Relaxed structures from a DFT study of interstitial H in amorphous In-Ga-Mg oxide (In:Ga:Mg = 1:1:1)

They can include metastable forms and reference structures, such as a clean host or a free molecule. Learned potentials proposed many of the starting structures, and made any amorphous part.

A periodic cell (Ga22HIn22Mg22O88, charge -1), relaxed in HSE06:
155
Lattice="12.4219 0 0 0 12.4219 0 0 0 12.4219" pbc="T T T"
In 1.565 1.162 0.119
O 8.822 7.259 0.08
Mg 9.735 9.149 0.058
O 9.48 2.492 0.161
Mg 10.41 0.147 0.507
O 3.521 6.847 0.523
O 0.936 6.042 0.63
O 11.062 10.632 0.604
O 7.953 9.901 0.656
Mg 7.2 8.082 0.797
Ga 8.286 3.653 0.889
O 11.158 7.965 1.017
O 5.291 8.595 1.239
O 1.374 11.657 1.261
In 5.14 0.952 1.354
Mg 1.906 7.75 1.407
O 6.03 11.585 1.396
Mg 5.302 3.941 1.584
H 8.639 12.323 1.589
O 6.894 2.791 1.797
O 5.963 5.736 1.789
Mg 9.782 6.743 1.814
O 11.923 3.546 1.911
Ga 4.675 7.023 1.959
O 8.912 4.876 2.146
O 1.695 1.77 2.155
Mg 0.532 5.176 2.289
Ga 7.657 11.037 2.294
Mg 4.893 10.199 2.362
O 4.449 2.499 2.569
O 2.451 4.694 2.638
O 11.065 0.096 2.671
O 8.266 7.602 2.726
O 2.902 9.559 2.715
In 11.072 10.399 2.661
Ga 2.303 11.302 2.761
Ga 2.724 2.956 3.037
O 4.001 12.086 2.982
O 11.257 6.017 3.052
In 10.486 3.96 3.307
O 1.393 7.08 3.281
In 0.168 1.232 3.38
In 7.328 5.861 3.354
O 6.502 9.969 3.39
O 9.153 10.575 3.384
Mg 9.359 0.249 3.602
Ga 7.266 2.307 3.576
O 4.08 7.05 3.648
O 7.369 0.368 3.663
O 9.144 2.322 3.691
Ga 12.104 7.382 3.908
O 11.82 9.16 4.055
Ga 2.64 5.74 4.235
O 1.36 12.026 4.205
Mg 2.782 8.466 4.346
O 7.005 4.095 4.448
In 7.885 8.885 4.399
In 4.062 0.932 4.609
O 11.746 2.531 4.711
O 2.623 2.389 4.793
O 5.911 1.864 4.992
O 6.771 6.978 5.047
O 4.095 4.687 5.088
O 9.951 4.533 5.273
O 1.345 4.671 5.441
O 9.399 0.333 5.68
Ga 5.556 3.594 5.655
O 2.712 6.995 5.667
In 7.263 0.13 5.76
In 9.772 2.433 5.756
O 11.879 7.118 5.756
In 4.922 6.577 5.912
O 9.161 9.053 5.932
O 3.055 9.724 5.897
Mg 11.075 9.059 6.149
In 1.676 11.304 6.139
O 6.678 10.658 6.161
Mg 7.89 4.886 6.253
Mg 4.762 10.652 6.33
Mg 0.148 3.189 6.431
Ga 2.784 3.694 6.354
Ga 10.724 5.79 6.392
O 3.706 12.397 6.379
O 12.08 10.804 6.488
O 8.077 2.971 6.836
O 4.426 2.874 7.026
O 6.017 4.906 6.972
O 9.071 6.187 6.98
In 1.207 6.318 6.953
In 10.743 12.157 7.205
O 11.114 2.008 7.298
Mg 8.062 9.846 7.299
O 1.68 2.524 7.56
O 11.928 5.099 7.641
O 4.53 7.568 7.683
O 6.813 0.566 7.79
O 2.715 4.989 7.801
Mg 3.522 1.367 7.993
O 10.707 8.223 8.066
In 3.1 9.206 8.121
O 4.92 10.253 8.244
O 9.3 11.104 8.194
O 2.001 11.151 8.215
Ga 7.635 2.149 8.393
Ga 9.089 7.327 8.37
O 1.688 7.726 8.432
Ga 5.081 4.059 8.499
O 7.597 8.334 8.48
Ga 5.836 11.739 8.828
Mg 3.367 6.383 9.03
O 11.695 0.239 9.099
Ga 10.964 1.988 9.153
In 5.832 7.763 9.292
O 6.361 2.994 9.405
Ga 0.71 11.573 9.43
O 4.488 0.372 9.53
O 9.127 1.924 9.49
O 3.658 2.994 9.494
In 1.69 3.699 9.454
Mg 11.306 5.38 9.615
O 5.146 5.606 9.573
O 9.427 6.052 9.673
Ga 11.253 8.757 9.695
O 11.848 3.409 9.925
O 7.13 10.986 9.912
Ga 9.046 11.03 9.987
O 0.143 9.949 10.102
O 3.645 8.152 10.182
O 2.029 5.644 10.347
O 12.005 7.2 10.468
Mg 1.572 7.728 10.463
O 9.779 9.421 10.554
In 4.931 2.156 10.872
Mg 3.603 11.787 10.994
O 1.65 11.965 10.977
Mg 8.368 1.51 11.288
Mg 5.863 5.44 11.412
Ga 9.013 5.84 11.422
O 6.077 7.498 11.379
O 9.09 12.146 11.421
O 4.736 10.356 11.606
O 6.466 1.095 11.846
O 1.487 3.219 11.751
O 7.656 4.662 11.865
O 10.788 5.224 11.904
Ga 4.499 8.512 11.852
In 6.738 11.215 11.914
O 11.931 1.182 12.238
O 4.604 4.051 12.189
In 2.626 4.966 12.217
O 1.529 8.681 12.21
In 0.563 10.44 12.205
O 3.696 0.962 12.254
In 11.582 3.214 12.261
Ga 11.877 6.773 12.274

A periodic cell (Ga22HIn22Mg22O88, charge +1), relaxed in r2SCAN:
155
Lattice="12.4219 0 0 0 12.4219 0 0 0 12.4219" pbc="T T T"
In 1.595 1.136 0.06
O 8.804 7.255 0.07
Mg 9.702 9.15 0.077
O 9.486 2.395 0.256
Mg 10.489 0.231 0.43
O 3.496 6.974 0.544
O 11.034 10.688 0.479
O 0.912 6.029 0.734
Mg 7.188 8.055 0.785
O 7.944 9.903 0.771
Ga 8.284 3.61 0.909
O 11.081 8.057 1.159
O 1.35 11.603 1.183
O 5.331 8.61 1.306
In 5.112 0.871 1.368
Mg 1.891 7.81 1.513
O 6.057 11.51 1.469
Mg 5.251 3.932 1.739
O 6.864 2.769 1.807
O 5.952 5.737 1.766
Mg 9.777 6.694 1.801
O 11.978 3.42 2.018
Ga 4.675 7.032 1.993
O 1.747 1.67 2.123
O 8.9 4.837 2.163
Mg 0.547 5.133 2.373
Mg 4.809 10.147 2.445
O 10.971 0.111 2.51
In 11.084 10.321 2.527
Ga 7.486 10.869 2.506
O 2.513 4.65 2.631
O 4.454 2.389 2.663
O 8.206 7.55 2.724
O 2.806 9.482 2.695
Ga 2.211 11.26 2.727
O 3.947 11.986 2.941
Ga 2.692 2.896 3.047
O 11.248 5.981 3.057
In 0.072 1.295 3.24
O 9.148 10.624 3.247
In 10.471 3.937 3.344
In 7.307 5.766 3.351
O 1.393 7.028 3.358
O 7.433 0.25 3.561
Ga 7.269 2.256 3.563
Mg 9.435 0.197 3.701
O 9.124 2.271 3.724
O 4.092 7.017 3.683
O 6.352 9.926 3.714
Ga 12.074 7.37 3.912
O 11.817 9.168 4.031
O 1.228 11.991 4.125
Ga 2.682 5.677 4.266
Mg 2.731 8.39 4.378
In 4.087 0.901 4.533
O 6.954 4.019 4.451
In 7.844 8.664 4.457
O 11.693 2.48 4.732
O 2.595 2.312 4.798
O 5.994 1.745 5.008
O 4.107 4.591 5.116
O 6.809 6.821 5.142
O 9.9 4.555 5.281
O 1.351 4.622 5.429
O 9.413 0.316 5.706
Ga 5.577 3.491 5.715
O 2.765 6.923 5.727
In 7.297 0.117 5.767
In 9.735 2.458 5.806
O 11.869 7.12 5.766
O 9.195 9.191 5.813
O 2.984 9.662 5.918
In 4.909 6.474 6.052
Mg 11.108 9.063 6.128
In 1.649 11.327 6.061
Mg 7.835 4.969 6.272
Mg 4.72 10.539 6.306
O 3.752 12.295 6.266
Mg 0.127 3.147 6.429
Ga 2.776 3.607 6.354
Ga 10.704 5.796 6.408
O 6.64 10.773 6.633
O 12.098 10.788 6.563
O 8.072 3.06 6.897
O 4.405 2.73 7.042
O 5.975 4.81 7.044
In 1.21 6.238 6.961
O 9.058 6.25 6.977
Mg 8.278 9.812 7.346
In 10.789 12.203 7.252
O 11.085 2.016 7.354
O 1.65 2.446 7.522
O 11.912 5.072 7.64
O 7.009 0.61 7.808
O 2.738 4.896 7.847
O 4.521 7.501 7.816
Mg 3.333 1.183 7.892
O 10.604 8.284 8.055
In 2.97 9.149 8.089
O 2.093 11.381 8.156
O 9.347 11.159 8.264
Ga 7.708 2.201 8.449
O 1.573 7.703 8.414
O 7.61 8.343 8.444
O 4.846 10.104 8.35
Ga 4.997 3.901 8.529
Ga 9.057 7.267 8.462
Ga 6.13 11.515 8.504
Mg 3.444 6.314 9.121
O 11.696 0.258 9.182
Ga 10.992 2.018 9.225
O 4.721 0.231 9.257
H 5.257 1.051 9.264
In 5.77 8.32 9.319
O 6.258 2.77 9.446
Ga 0.753 11.623 9.376
O 3.558 2.663 9.542
In 1.702 3.648 9.486
O 9.159 1.987 9.591
Mg 11.364 5.405 9.643
O 4.986 5.287 9.726
O 9.445 5.967 9.697
Ga 11.261 8.789 9.654
O 7.14 10.801 9.894
O 11.891 3.448 9.965
O 0.236 9.936 9.984
Ga 9.057 11.034 10.043
O 3.517 8.188 10.253
O 1.973 5.644 10.364
Mg 1.51 7.698 10.427
O 11.931 7.222 10.48
O 9.821 9.449 10.585
Mg 3.708 11.793 10.882
O 1.736 11.94 10.921
In 4.875 2.417 11.125
Mg 8.299 1.553 11.321
O 6.037 7.56 11.323
Mg 5.895 5.492 11.419
Ga 9.073 5.797 11.466
O 8.932 12.135 11.524
O 4.761 10.338 11.604
O 1.522 3.238 11.815
O 6.397 1.091 11.898
O 7.679 4.611 11.867
Ga 4.461 8.489 11.907
In 6.759 11.196 11.934
O 11.97 1.235 12.126
O 10.825 5.286 12.062
In 0.542 10.435 12.102
O 3.719 0.928 12.207
In 11.648 3.284 12.297
O 4.571 4.125 12.342
In 2.578 5.038 12.272
O 1.153 8.494 12.267
Ga 11.991 7.005 12.355

A periodic cell (Ga22HIn22Mg22O88, charge +1), relaxed in HSE06:
155
Lattice="12.4219 0 0 0 12.4219 0 0 0 12.4219" pbc="T T T"
In 1.591 1.138 0.062
O 8.795 7.254 0.081
Mg 9.706 9.148 0.087
O 9.486 2.419 0.241
Mg 10.514 0.209 0.434
O 3.5 6.96 0.536
O 11.061 10.673 0.51
O 0.917 6.019 0.721
Mg 7.195 8.064 0.8
O 7.939 9.909 0.776
Ga 8.293 3.629 0.905
O 11.079 8.03 1.134
O 1.383 11.603 1.175
O 5.331 8.595 1.298
In 5.08 0.854 1.362
Mg 1.894 7.784 1.503
O 6.067 11.527 1.48
Mg 5.282 3.917 1.691
O 6.892 2.779 1.814
O 5.943 5.723 1.791
Mg 9.77 6.702 1.814
O 11.952 3.438 2.002
Ga 4.671 7.02 1.984
O 1.727 1.684 2.125
O 8.904 4.841 2.174
Mg 0.53 5.129 2.356
Mg 4.821 10.137 2.442
O 10.986 0.116 2.528
Ga 7.489 10.876 2.516
O 4.45 2.401 2.608
O 2.479 4.649 2.647
In 11.071 10.342 2.55
O 8.203 7.54 2.745
O 2.825 9.492 2.7
Ga 2.227 11.259 2.727
Ga 2.703 2.898 3.032
O 3.956 11.999 2.952
O 11.248 5.983 3.063
O 9.152 10.664 3.238
In 0.087 1.279 3.262
In 10.473 3.939 3.346
In 7.302 5.755 3.354
O 1.386 7.044 3.353
O 7.437 0.265 3.594
Ga 7.278 2.256 3.565
Mg 9.437 0.214 3.712
O 9.133 2.28 3.74
O 4.071 7.013 3.664
O 6.364 9.916 3.698
Ga 12.074 7.37 3.915
O 11.783 9.16 4.02
O 1.255 11.987 4.132
Ga 2.669 5.685 4.259
Mg 2.748 8.39 4.371
O 6.973 4.017 4.464
In 7.81 8.641 4.47
In 4.072 0.89 4.553
O 11.71 2.468 4.729
O 2.628 2.33 4.786
O 5.968 1.754 4.999
O 4.107 4.609 5.118
O 6.769 6.83 5.118
O 9.934 4.538 5.291
O 1.352 4.624 5.443
O 9.405 0.325 5.721
Ga 5.568 3.504 5.695
O 2.757 6.922 5.72
In 7.295 0.143 5.782
In 9.754 2.455 5.811
O 11.861 7.126 5.766
O 9.159 9.195 5.808
O 2.996 9.662 5.913
In 4.9 6.469 6.049
Mg 11.075 9.066 6.115
In 1.633 11.289 6.063
Mg 7.85 4.933 6.284
Mg 4.695 10.566 6.35
O 3.707 12.311 6.292
Mg 0.141 3.136 6.424
Ga 2.778 3.63 6.355
Ga 10.708 5.797 6.411
O 12.068 10.8 6.516
O 6.62 10.805 6.635
O 8.105 3.047 6.916
O 4.412 2.762 7.039
O 5.988 4.81 7.029
In 1.209 6.241 6.964
O 9.053 6.248 6.961
O 11.098 2.005 7.348
Mg 8.265 9.829 7.347
In 10.782 12.195 7.254
O 1.667 2.457 7.522
O 11.911 5.096 7.649
O 6.992 0.62 7.816
O 2.724 4.903 7.847
O 4.515 7.5 7.799
Mg 3.362 1.249 7.883
O 10.587 8.3 8.06
In 2.969 9.141 8.093
O 2.049 11.234 8.154
O 9.344 11.165 8.275
Ga 9.047 7.273 8.44
O 1.592 7.686 8.419
O 7.603 8.355 8.443
O 4.857 10.091 8.365
Ga 7.718 2.194 8.463
Ga 5.025 3.915 8.524
Ga 6.127 11.515 8.516
Mg 3.434 6.317 9.11
O 4.702 0.229 9.248
O 11.728 0.255 9.15
Ga 11.006 2.008 9.216
H 5.245 1.038 9.264
In 5.762 8.282 9.296
O 6.27 2.786 9.45
Ga 0.751 11.584 9.389
O 3.574 2.683 9.54
In 1.713 3.653 9.483
O 9.172 1.965 9.595
Mg 11.351 5.396 9.649
O 5.003 5.318 9.693
O 9.437 5.99 9.692
Ga 11.242 8.775 9.669
O 7.142 10.846 9.916
O 11.906 3.437 9.952
O 0.196 9.932 10.026
Ga 9.054 11.033 10.056
O 3.52 8.193 10.25
O 1.989 5.632 10.365
Mg 1.516 7.684 10.43
O 11.936 7.213 10.476
O 9.809 9.447 10.598
Mg 3.704 11.789 10.891
O 1.736 11.928 10.92
In 4.882 2.413 11.117
Mg 8.314 1.536 11.335
O 6.032 7.564 11.299
Mg 5.896 5.497 11.391
Ga 9.071 5.812 11.461
O 8.954 12.13 11.543
O 4.758 10.347 11.632
O 1.525 3.233 11.814
O 6.39 1.092 11.9
O 7.678 4.635 11.873
Ga 4.467 8.489 11.896
In 6.753 11.193 11.949
O 10.826 5.273 12.019
O 11.973 1.238 12.135
In 0.559 10.418 12.123
O 3.713 0.936 12.196
In 11.638 3.277 12.297
O 4.578 4.129 12.309
In 2.578 5.029 12.261
Ga 11.986 6.981 12.345
O 1.166 8.487 12.268

A periodic cell (Ga22HIn22Mg22O88, charge +1), relaxed in r2SCAN:
155
Lattice="12.4219 0 0 0 12.4219 0 0 0 12.4219" pbc="T T T"
In 1.628 1.175 0.105
O 9.504 2.523 0.126
O 8.813 7.233 0.115
Mg 9.723 9.149 0.09
Mg 10.502 0.349 0.453
O 3.501 6.97 0.543
O 11 10.737 0.504
O 0.952 6.026 0.695
O 7.958 9.818 0.78
Ga 8.374 3.636 1.012
Mg 7.231 7.946 0.981
O 11.127 8.064 1.118
O 5.342 8.648 1.242
O 1.306 11.64 1.244
In 5.372 1.047 1.254
O 6.072 11.565 1.315
Mg 1.895 7.84 1.499
Mg 5.273 4.008 1.649
O 6.032 5.832 1.721
Mg 9.831 6.739 1.844
O 6.908 2.874 1.856
O 11.986 3.46 2.001
Ga 4.698 7.088 1.981
O 1.772 1.729 2.145
O 8.946 4.9 2.207
Mg 0.58 5.156 2.348
Mg 4.782 10.202 2.374
Ga 7.487 10.943 2.429
O 10.97 0.186 2.528
O 4.517 2.442 2.6
O 2.547 4.683 2.614
In 11.095 10.414 2.556
O 2.798 9.501 2.658
O 8.281 7.6 2.787
Ga 2.235 11.294 2.753
Ga 2.776 2.932 3.036
O 3.974 11.976 2.978
O 11.288 6.006 3.068
O 9.135 10.691 3.226
In 0.108 1.327 3.252
O 1.401 7.059 3.324
O 7.409 0.314 3.448
In 10.527 3.975 3.377
In 7.339 5.842 3.391
O 6.369 9.896 3.474
Ga 7.277 2.315 3.595
Mg 9.405 0.25 3.683
O 9.139 2.314 3.714
O 4.114 7.054 3.663
Ga 12.097 7.415 3.905
O 11.807 9.206 4.023
Ga 2.671 5.709 4.243
O 1.249 12.036 4.156
Mg 2.758 8.455 4.363
In 4.096 0.898 4.531
O 6.984 4.087 4.468
In 7.806 8.829 4.494
O 11.716 2.52 4.734
O 2.666 2.369 4.796
O 6.002 1.778 4.988
O 4.134 4.649 5.095
O 6.8 6.942 5.114
O 9.9 4.561 5.311
O 1.363 4.642 5.41
In 7.235 0.085 5.715
O 9.351 0.329 5.7
Ga 5.604 3.546 5.702
O 2.744 6.97 5.67
In 9.761 2.449 5.797
O 11.863 7.153 5.756
In 4.912 6.548 5.944
O 9.191 9.174 5.89
O 3.024 9.733 5.895
Mg 11.098 9.091 6.14
O 6.69 10.602 6.136
In 1.661 11.362 6.1
Ga 2.822 3.666 6.349
Mg 7.89 4.93 6.273
Mg 4.762 10.624 6.33
O 3.748 12.384 6.333
Mg 0.166 3.162 6.438
Ga 10.711 5.823 6.41
O 12.073 10.828 6.546
O 8.003 2.96 6.791
In 1.203 6.301 6.919
O 4.484 2.833 7.047
O 6.027 4.91 7.014
O 9.059 6.251 6.994
O 11.111 1.998 7.332
Mg 8.103 9.866 7.319
In 10.716 12.172 7.256
O 1.711 2.491 7.558
O 11.927 5.102 7.633
O 4.497 7.582 7.691
O 6.793 0.512 7.786
O 2.721 4.977 7.789
Mg 3.511 1.313 7.951
O 10.637 8.304 8.074
In 3.052 9.228 8.104
O 2.037 11.258 8.194
Ga 7.629 2.081 8.329
O 4.94 10.232 8.283
O 9.197 11.212 8.267
Ga 9.079 7.325 8.434
O 1.625 7.749 8.371
Ga 5.133 4.07 8.533
O 7.616 8.388 8.534
Ga 5.817 11.747 8.87
Mg 3.347 6.374 9.034
O 11.63 0.235 9.184
Ga 10.959 2.014 9.202
In 5.818 7.784 9.266
In 1.695 3.704 9.444
Ga 0.709 11.618 9.396
O 4.479 0.393 9.548
O 9.108 2.012 9.483
O 6.489 3.022 9.46
O 3.707 3.06 9.489
Mg 11.36 5.431 9.627
O 5.166 5.627 9.609
O 9.431 6.009 9.692
Ga 11.212 8.837 9.689
O 11.85 3.453 9.94
O 0.194 9.947 10.039
O 7.06 11.066 10.093
Ga 8.962 11.093 10.052
O 3.527 8.111 10.172
O 1.957 5.676 10.332
Mg 1.478 7.761 10.37
O 11.915 7.26 10.467
O 9.76 9.527 10.6
In 4.879 2.195 10.898
Mg 8.022 2.628 11.026
Mg 3.568 11.801 10.981
O 1.635 11.979 10.967
Mg 5.914 5.47 11.444
O 6.053 7.58 11.372
Ga 9.12 5.831 11.47
H 8.222 0.313 11.6
O 9.052 12.227 11.55
O 1.548 3.234 11.731
O 4.455 10.228 11.659
O 7.755 4.549 11.826
O 6.565 1.504 11.9
Ga 4.351 8.357 11.853
O 10.87 5.315 12.014
In 6.468 10.535 11.979
O 12.009 1.281 12.175
O 4.596 4.148 12.24
In 2.613 5.017 12.216
O 1.203 8.526 12.238
In 0.518 10.457 12.154
O 3.765 0.928 12.27
In 11.665 3.315 12.269
Ga 12.026 6.997 12.33

A periodic cell (Ga22HIn22Mg22O88, charge +1), relaxed in HSE06:
155
Lattice="12.4219 0 0 0 12.4219 0 0 0 12.4219" pbc="T T T"
In 1.623 1.183 0.109
O 9.492 2.559 0.104
O 8.795 7.229 0.129
Mg 9.724 9.139 0.093
Mg 10.549 0.301 0.459
O 3.505 6.978 0.534
O 11.032 10.711 0.525
O 0.958 6.024 0.684
O 7.961 9.827 0.781
Ga 8.371 3.657 1.009
Mg 7.251 7.963 1.032
O 11.118 8.036 1.1
In 5.351 1.048 1.238
O 5.357 8.643 1.242
O 1.34 11.641 1.236
O 6.084 11.585 1.311
Mg 1.897 7.823 1.494
Mg 5.299 4.003 1.61
O 6.026 5.827 1.748
O 6.927 2.886 1.87
Mg 9.826 6.734 1.854
O 11.953 3.488 1.974
Ga 4.696 7.087 1.972
O 1.746 1.746 2.147
O 8.944 4.901 2.222
Mg 0.562 5.154 2.329
Mg 4.792 10.199 2.381
Ga 7.486 10.965 2.438
O 10.99 0.171 2.543
O 4.509 2.46 2.545
O 2.508 4.68 2.636
In 11.076 10.407 2.569
O 2.816 9.51 2.666
O 8.283 7.589 2.81
Ga 2.254 11.295 2.751
Ga 2.782 2.932 3.024
O 3.986 11.988 2.99
O 11.287 6.005 3.077
O 9.135 10.715 3.212
In 0.127 1.291 3.28
O 1.393 7.075 3.323
In 10.53 3.972 3.378
In 7.331 5.835 3.402
O 7.423 0.323 3.472
O 6.382 9.902 3.468
Ga 7.289 2.315 3.599
O 4.089 7.05 3.641
Mg 9.415 0.254 3.691
O 9.152 2.314 3.726
Ga 12.096 7.409 3.913
O 11.775 9.193 4.015
Ga 2.663 5.715 4.237
O 1.278 12.027 4.166
Mg 2.771 8.453 4.36
O 7.004 4.086 4.486
In 7.782 8.815 4.497
In 4.086 0.888 4.553
O 11.737 2.503 4.725
O 2.696 2.379 4.785
O 5.988 1.782 4.977
O 4.136 4.664 5.098
O 6.749 6.968 5.081
O 9.941 4.534 5.325
O 1.367 4.642 5.43
In 7.239 0.101 5.724
O 9.353 0.325 5.711
Ga 5.594 3.554 5.686
O 2.742 6.969 5.666
In 9.784 2.433 5.794
O 11.86 7.152 5.76
In 4.903 6.542 5.949
O 9.162 9.179 5.881
O 3.03 9.732 5.9
Mg 11.071 9.09 6.13
O 6.671 10.633 6.138
In 1.65 11.33 6.108
Mg 7.912 4.876 6.294
O 3.723 12.391 6.348
Mg 0.177 3.154 6.431
Ga 2.825 3.68 6.353
Ga 10.721 5.817 6.414
Mg 4.75 10.646 6.356
O 12.051 10.833 6.515
O 8.032 2.928 6.794
In 1.209 6.301 6.925
O 4.485 2.846 7.04
O 6.04 4.902 7.002
O 9.058 6.237 6.978
O 11.12 1.989 7.326
Mg 8.087 9.878 7.311
In 10.71 12.158 7.264
O 1.719 2.507 7.563
O 11.931 5.124 7.647
O 4.505 7.583 7.688
O 6.794 0.509 7.797
O 2.726 4.985 7.79
Mg 3.522 1.337 7.951
O 10.622 8.318 8.074
In 3.059 9.217 8.108
O 2.004 11.203 8.192
Ga 7.639 2.073 8.336
O 4.932 10.245 8.296
O 9.191 11.206 8.277
Ga 9.073 7.326 8.409
O 1.632 7.747 8.367
Ga 5.145 4.069 8.523
O 7.608 8.384 8.513
Ga 5.817 11.75 8.886
Mg 3.349 6.377 9.032
O 11.645 0.238 9.163
Ga 10.961 2.014 9.192
In 5.826 7.763 9.25
O 6.492 3.02 9.449
In 1.702 3.708 9.442
Ga 0.704 11.603 9.407
O 9.112 2.019 9.488
O 3.714 3.067 9.48
O 4.472 0.396 9.551
Mg 11.349 5.427 9.634
O 5.176 5.629 9.588
O 9.424 6.032 9.689
Ga 11.202 8.828 9.695
O 11.853 3.447 9.934
O 0.16 9.956 10.064
O 7.053 11.086 10.131
Ga 8.952 11.074 10.06
O 3.514 8.117 10.163
O 1.966 5.668 10.327
Mg 1.479 7.747 10.366
O 11.921 7.257 10.461
O 9.747 9.511 10.606
In 4.866 2.2 10.889
Mg 8.013 2.647 11.026
Mg 3.564 11.803 10.986
O 1.632 11.972 10.97
O 6.033 7.587 11.342
Mg 5.905 5.483 11.426
Ga 9.112 5.845 11.464
O 9.101 12.219 11.544
H 8.285 0.312 11.61
O 1.553 3.232 11.717
O 4.449 10.227 11.672
O 7.744 4.571 11.825
Ga 4.342 8.353 11.838
O 6.536 1.559 11.913
O 10.865 5.313 11.981
In 6.453 10.506 11.998
O 12.013 1.288 12.188
O 4.584 4.179 12.225
In 2.606 5.015 12.203
O 1.209 8.521 12.239
In 0.544 10.446 12.166
O 3.753 0.937 12.259
In 11.638 3.309 12.265
Ga 12.022 6.981 12.32

A periodic cell (Ga22HIn22Mg22O88, charge +1), relaxed in r2SCAN:
155
Lattice="12.4219 0 0 0 12.4219 0 0 0 12.4219" pbc="T T T"
In 1.567 1.152 0.098
O 8.796 7.279 0.07
Mg 9.71 9.165 0.059
O 9.475 2.462 0.204
Mg 10.527 0.19 0.445
O 3.515 6.907 0.488
O 11.047 10.665 0.511
O 0.928 5.996 0.679
Mg 7.204 8.101 0.831
O 7.966 9.943 0.766
Ga 8.251 3.651 0.85
O 11.095 8.045 1.128
O 5.3 8.62 1.248
O 1.331 11.629 1.226
In 5.128 0.92 1.383
O 6.05 11.555 1.45
Mg 1.927 7.778 1.48
Mg 5.223 3.922 1.664
O 5.96 5.729 1.673
O 6.857 2.792 1.774
Mg 9.772 6.72 1.796
Ga 4.682 7.033 1.93
O 11.957 3.443 1.976
O 1.726 1.707 2.144
O 8.881 4.862 2.114
Mg 0.542 5.133 2.33
Mg 4.802 10.169 2.38
O 10.976 0.104 2.527
Ga 7.493 10.894 2.481
O 2.494 4.654 2.623
In 11.067 10.317 2.557
O 4.45 2.426 2.669
O 8.218 7.587 2.729
O 2.815 9.5 2.663
Ga 2.228 11.275 2.75
O 11.252 5.989 3.037
O 3.958 12.01 2.969
Ga 2.695 2.912 3.067
In 0.084 1.268 3.279
In 10.458 3.956 3.299
In 7.29 5.815 3.312
O 1.403 7.032 3.318
O 9.139 10.624 3.292
O 7.448 0.281 3.488
Ga 7.292 2.274 3.524
O 6.36 9.846 3.53
O 4.112 7.026 3.623
Mg 9.427 0.205 3.699
O 9.149 2.285 3.697
Ga 12.093 7.371 3.893
O 11.808 9.159 4.041
Ga 2.702 5.707 4.22
O 1.257 12.006 4.158
O 7.001 4.051 4.421
Mg 2.781 8.441 4.352
In 7.831 8.756 4.49
In 4.082 0.917 4.569
O 11.735 2.503 4.734
O 2.588 2.336 4.822
O 6.011 1.767 4.962
O 4.148 4.609 5.043
O 6.823 6.849 5.113
O 9.939 4.552 5.264
O 1.399 4.65 5.478
In 7.262 0.12 5.734
O 9.384 0.345 5.707
Ga 5.628 3.528 5.678
O 2.785 6.959 5.666
O 11.913 7.112 5.75
In 9.78 2.463 5.777
O 9.188 9.103 5.912
O 3.053 9.708 5.888
In 4.915 6.522 5.975
Mg 11.109 9.061 6.131
In 1.683 11.318 6.095
Mg 7.873 4.984 6.218
O 6.716 10.656 6.183
Ga 2.846 3.648 6.323
Mg 4.787 10.62 6.305
O 3.738 12.371 6.337
Mg 0.177 3.167 6.444
Ga 10.759 5.783 6.392
O 12.099 10.8 6.526
O 8.057 3.018 6.824
In 1.256 6.296 6.931
O 4.482 2.782 7.003
O 6.005 4.89 7.005
O 9.112 6.212 6.976
In 10.771 12.176 7.228
O 11.119 2.011 7.339
Mg 8.121 9.877 7.327
O 1.715 2.567 7.606
O 11.983 5.087 7.641
O 4.566 7.599 7.731
O 6.803 0.601 7.8
O 3.056 4.99 7.755
Mg 3.542 1.297 7.972
O 10.721 8.252 8.05
In 3.108 9.24 8.135
O 4.937 10.278 8.247
O 2.059 11.239 8.19
O 9.297 11.175 8.234
Ga 7.717 2.108 8.343
Ga 4.837 4.198 8.43
Ga 9.132 7.321 8.387
O 1.721 7.696 8.399
O 7.654 8.353 8.485
Ga 5.856 11.75 8.844
Mg 3.374 6.449 9.078
O 11.691 0.224 9.16
Ga 10.989 1.986 9.204
In 5.91 7.739 9.3
O 6.488 3.092 9.442
Ga 0.738 11.575 9.396
O 4.523 0.407 9.55
O 9.132 1.913 9.524
O 3.705 3.004 9.499
In 1.678 3.644 9.519
Mg 11.352 5.415 9.63
O 5.172 5.619 9.664
O 9.439 6.013 9.666
Ga 11.257 8.789 9.677
H 6.998 3.765 9.935
O 7.148 11.002 9.939
O 11.829 3.439 9.962
O 0.255 9.889 10.03
Ga 9.06 11.082 10.028
O 3.543 8.21 10.237
O 1.992 5.63 10.299
Mg 1.503 7.773 10.409
O 11.953 7.216 10.47
O 9.809 9.475 10.563
In 4.872 2.179 10.954
Mg 3.615 11.789 10.972
O 1.663 11.944 10.964
Mg 8.355 1.509 11.314
Ga 9.06 5.852 11.432
O 6.09 7.562 11.395
O 9.039 12.144 11.542
Mg 5.824 5.527 11.575
O 4.737 10.384 11.641
O 1.526 3.213 11.733
O 7.657 4.626 11.761
Ga 4.509 8.54 11.843
O 6.45 1.116 11.871
In 6.748 11.207 11.949
O 10.805 5.304 12.023
O 11.954 1.251 12.139
O 4.576 4.042 12.238
In 2.6 5.001 12.219
In 0.554 10.422 12.154
O 3.69 0.934 12.277
In 11.585 3.29 12.279
Ga 11.993 6.978 12.339
O 1.187 8.492 12.268
